Crystal, Symmetry, System, Method, Valence band maximum below the vacuum level [eV]
dittmarite-type KNiPO4·H2O(110) surface, -, "H (out of KH) termination above O, H, O, K (out of KH) and Ni, from the bulk band edges", hybrid DFT (HSE06), 6.7
AgAuCl4, C2/c, "(001) surface, ending in half a plane of Ag over Cl, from the bulk band edges", r2SCAN+rVV10, 6.9
anglesite (lead sulphate), -, "(001) facet, 2 O termination above S, from the bulk band edges", hybrid DFT (HSE06), 8.1
C10H12MnN2O6(010) surface, C2/c, "2 H (out of O2H2) termination above 2 O (out of O2H2) and 2 H, from the bulk band edges", r2SCAN+rVV10, 5.3
CaSi2B2O8(100) surface, Pnma, "O termination above 2 B, 2 O and 2 O, from the bulk band edges", hybrid DFT (HSE06), 8.2
Cu2CdGeTe2Se2(11-1) surface, C2, "CuSe termination above CuTe, from the bulk band edges", hybrid DFT (HSE06), 5.8
Na6Be8O11, P-1, "(10-1) surface, ending in Na over Na and O, from the bulk band edges", DFT (r2SCAN), 3.2
SbSiTe3(10-17) surface, R-3, "Te termination above Te (out of SiTe), Si (out of SiTe), Sb, Te and Te, from the bulk band edges", r2SCAN+rVV10, 4.8
Ca2MgMoO6(001) surface, P2_1/c, "Ca2O2 termination above 2 O, from the bulk band edges", DFT (r2SCAN), 5.3
AIS(110) surface, Pna2_1, "AgS termination above AgS and InS, from the bulk band edges", hybrid DFT (HSE06), 6.8
SnB4S7, Pmn21, "(100) surface, ending in half a plane of SnS over BS2, from the bulk band edges", hybrid DFT (HSE06), 5.8
Bi6Cr2O15(100) surface, Ccc2, "a half-occupied layer of O termination above O and O, from the bulk band edges", hybrid DFT (HSE06), 7.4
Ba2NiRhO6(110) surface, Fm-3m, "2 O termination above Ba2NiRhO2, from the bulk band edges", hybrid DFT (HSE06), 6.6
Sr2CoF6(100) surface, P2_1/c, "F termination above Sr, F and F, from the bulk band edges", r2SCAN+U, 5.4
RbIn3S5(101) surface, P2/m, "a half-occupied layer of Rb termination above Rb and S, from the bulk band edges", r2SCAN+rVV10, 4.7
Mg3HgTe4, P-43m, "(210) surface, ending in Hg (out of MgHg) over half a plane of Te, half a plane of Mg and 2 Te, from the bulk band edges", r2SCAN+rVV10, 5.7
MgHgZn2S4(102) surface, I-42m, "MgHgZn2S4 termination above MgHgZn2S4, from the bulk band edges", DFT (r2SCAN), 6.3
Cs2LiVO4, Cmc21, "(010) surface, ending in Cs over Cs and O, from the bulk band edges", DFT (r2SCAN), 4.2
triclinic rubidium niobate(001) surface, -, "a half-occupied layer of Rb termination above Rb and O, from the bulk band edges", hybrid DFT (HSE06), 5.2
NiPdO3(0001) surface, R-3, "Ni termination above 3 O, from the bulk band edges", r2SCAN+U, 5.9
MgCuP(210) surface, Pnma, "P termination above Mg, from the bulk band edges", DFT (r2SCAN), 4.0
Cu4HfTe4(001) surface, I-42m, "Cu termination above 2 Te, from the bulk band edges", r2SCAN+rVV10, 4.2
antifluorite beryllium carbide(110) surface, -, "a half-occupied layer of Be2C termination above Be2C, from the bulk band edges", hybrid DFT (HSE06), 4.7
spinel ZnCr2S4, Fd-3m, "(100) surface, ending in half a plane of Zn over 2 S, from the bulk band edges", hybrid DFT (HSE06), 6.6